Task: estimate the r2SCAN+rVV10 on rev-vdW-DF2 geometries result for an ordered monolayer of the thiol C2H6S (R-SH → RS* + ½ H2, R = ethyl) on bare Ir(111) (3.93 molecules per nm², 1 per cell) (remark: not checked against measurements; a thicker slab probably binds a little more strongly).
Answer: energy change per molecule on reaction of the gas with the uncoated surface (negative if energy is released) -1.97 eV

Q: What does harmonic transition-state theory on r2SCAN+rVV10//rev-vdW-DF2 give for Si₃H₈* → SiH₃SiHSiH₃* + H* on O-precovered, Si-terminated Mo₃Si(110) (17.0 O/nm²) (A = 1.35 nm²) (remark: the same calculation in rev-vdW-DF2 missed its lab check on clean surfaces' barriers; the surface itself rearranges; the layer rearranges into a lower form than its reference; an adsorbed state may be short-lived; it may split as it lands; the layer has a lower arrangement that the search missed; the saddle has no imaginary mode on a rigid slab; counts from the reactant's rearranged layer; the top may be too high, as its layer is in a higher form than the reactant's; the search may have missed a lower arrangement of the layer; may include a further rebuilding of the surface; may be too fast, as any rise to the separated fragments isn't counted)?
A: The lg(k_fwd/s⁻¹) at 200 °C is -1.9, the lg(k_fwd/s⁻¹) at 300 °C is 0.5 and the lg(k_fwd/s⁻¹) at 400 °C is 2.3.

Q: What does r2SCAN-D4/SMD//B3LYP-D4 give for the aqueous cleavage of the Zn-O bond of Zn(OH)(H2O)2-OZn(OH)(H2O)2 (a cluster model of an oxide of In, Ga, Zn or Sn, such as IGZO or ITO) by HF with H3O⁺ (3 additional explicit water molecules, 1 M preassociated etchant, incoming ligand binds to the metal first) (remark: this method missed its lab check; the change with temperature is unreliable; the metal has fewer neighbors than in many solids, so may react far more easily than its film; the metal may hold too few waters; ωB97M-V's barriers on metals are below measured ones; forms with a further bridge, which can be much lower, were left out)?
A: The lg(k/s⁻¹) per bond from Eyring theory at 80 °C and c(preassociated etchant) = 1 mol/L is 8.0.

Q: What does DD-PBE0 on HSE06 geometries give for a Cr_B center in BN in F-43m, no. 216 (charge +1, spin 1, about Td symmetry, nucleus: B with 4 N at 1.56 to 1.57 Å, 3.62 Å from the atom with the most spin, mean of 6 alike)?
A: The ¹¹B Fermi contact term A_iso is 0.18 MHz, the b(¹¹B) (A∥ = a + 2b) is 0.58 MHz, the e²qQ/h for ¹¹B is -0.12 MHz and the integrated spin magnetization in the atom's Voronoi volume is 0.000 electrons.